First-principles data

Q: What does rev-vdW-DF2 give for the elementary step SiCl₃F* → SiCl₃* + F* on the Si-terminated (011) surface of PtSi (axes b < a < c) (remark: this method missed its lab check)?
A: The activation barrier relative to the adsorbed reactant is 0.94 eV and the energy of the activated complex relative to the reactant in the gas phase is 0.57 eV.